Computed values

1. Al(CH3)2F adsorbed on Al-terminated Al3Ta(110): r2SCAN+rVV10//rev-vdW-DF2 (remark: the same calculation in rev-vdW-DF2 missed its lab check) energy of adsorption (negative = exothermic) -1.83 eV, reaction energy to form it from solid aluminum and gaseous CH4, HF and H2 -1.82 eV